DFT results

We ran HSE06 on the (11-23) facet of rhombohedral Ca₂Hf₇O₁₆ (R-3) (terminated by 5 O, with 3 O beneath, from the bulk band edges) and found that its ionization potential (IP) is 7.5 eV.

We ran r2SCAN+rVV10 on the (0001) facet of trigonal HgAs₂ (P-3m1) (As-terminated, with As beneath, from the bulk band edges) and found that its ionization potential (IP) is 4.7 eV.

We ran r2SCAN+rVV10 on the (100) facet of monoclinic K₃CeP₂S₈ (P2₁/c) (P-terminated, with 2 S beneath, from the bulk band edges) and found that its ionization potential (IP) is 4.7 eV.

Experimentally, Si (Fd-3m) has an ionisation energy of 5.33 eV. When the (010) facet of open-framework Si (Si24) (Si-terminated, with Si and Si beneath, from the bulk band edges) is calculated with HSE06, the ionization potential (IP) is 5.1 eV.

We ran r2SCAN+rVV10 on the (101) facet of orthorhombic SrZrSe₃ (Pnma) (Se-terminated, with Sr beneath, from the bulk band edges) and found that its ionization potential (IP) is 5.3 eV.

We ran r2SCAN on the (11-20) surface of Na2TiF6 (P321) (ending in Na over Na2F4, from the bulk band edges) and found that its ionization potential (IP) is 8.5 eV.

We ran r2SCAN on the (101) surface of Cu2InAlSe4 (I-4) (ending in Se over Al, from the bulk band edges) and found that its ionization potential (IP) is 5.3 eV.

When the (112) facet of tetragonal Cs₃YF₆ (I4/mmm) (F-terminated, with 2 F beneath, from the bulk band edges) is calculated with r2SCAN, the ionization potential (IP) is 7.3 eV.

When the (210) facet of cubic Mg₃ZnO₄ (P-43m) (terminated by Zn (out of MgZn), with half a layer of O, half a layer of Mg and 2 O beneath, from the bulk band edges) is calculated with r2SCAN, the ionization potential (IP) is 5.8 eV.

We ran HSE06 on the (11-20) facet of rhombohedral Mg₃In₂Se₆ (R3) (terminated by Se (out of MgSe), with Mg₂Se (out of Mg₂Se₂) and In₂Se₃ beneath, from the bulk band edges) and found that its ionization potential (IP) is 6.3 eV.

We ran r2SCAN+U on the (103) facet of tetragonal Ca₃Mn₂O₆ (I4/mmm) (Ca-terminated, with 2 O beneath, from the bulk band edges) and found that its ionization potential (IP) is 3.5 eV.

We ran r2SCAN on the (110) facet of orthorhombic HgBeS₂ (Pna2₁) (S-terminated, with Be beneath, from the bulk band edges) and found that its ionization potential (IP) is 6.2 eV.

We ran HSE06 on the (110) facet of monoclinic AgAlTeSe (Cc) (Ag-terminated, with Te beneath, from the bulk band edges) and found that its ionization potential (IP) is 5.8 eV.

When the (010) facet of triclinic Gd₃NbO₇ (P-1) (terminated by half a layer of O, with 2 O, O, Gd₂Nb₂, O, 2 O, 2 O and 2 O beneath, from the bulk band edges) is calculated with HSE06, the ionization potential (IP) is 7.3 eV.

We ran r2SCAN+U on the (110) facet of beta-Li₃TiF₆ (terminated by 3 F (out of 4 F), with 2 F beneath, from the bulk band edges) and found that its ionization potential (IP) is 4.8 eV.

We ran HSE06 on the (10-11) facet of rhombohedral Sr₂Ca(PO₄)₂ (R-3m) (terminated by half a layer of Ca, with Sr beneath, from the bulk band edges) and found that its ionization potential (IP) is 6.0 eV.

When the (101) facet of tetragonal NdZnAsO (P4/nmm) (Nd-terminated, with ZnO beneath, from the bulk band edges) is calculated with HSE06 (remark: 4f levels left out), the ionization potential (IP) is 3.1 eV.

We ran HSE06 on the (001) facet of triclinic CuSb₆O₈(SO₄)₂ (P-1) (O-terminated, with O and S beneath, from the bulk band edges) and found that its ionization potential (IP) is 7.7 eV.

We ran r2SCAN on the (110) surface of Cu2MgSiTeSe3 (Cm) (ending in half a plane of Mg over Se, from the bulk band edges) and found that its ionization potential (IP) is 5.5 eV.

When the (100) facet of orthorhombic BiGaO₃ (Pcca) (terminated by half a layer of O, with O and BiGa beneath, from the bulk band edges) is calculated with HSE06, the ionization potential (IP) is 6.3 eV.

When the (010) facet of monoclinic RbBiSiS₄ (P2₁/c) (terminated by half a layer of S, with half a layer of S and S beneath, from the bulk band edges) is calculated with HSE06, the ionization potential (IP) is 6.5 eV.

We ran r2SCAN+rVV10 on the (10-1) facet of monoclinic C₆H₆CuN₈O₄ (P2₁/c) (OH-terminated, with N beneath, from the bulk band edges) and found that its ionization potential (IP) is 6.1 eV.

We ran HSE06 on the (10-10) facet of hexagonal Cd(OH)Cl (P6₃mc) (terminated by half a layer of O₂H₂, with CdCl beneath, from the bulk band edges) and found that its ionization potential (IP) is 8.4 eV.

We ran r2SCAN on the (101) facet of tetragonal BeZnSi₂As₄ (I-4) (terminated by half a layer of As, with Zn beneath, from the bulk band edges) and found that its ionization potential (IP) is 4.8 eV.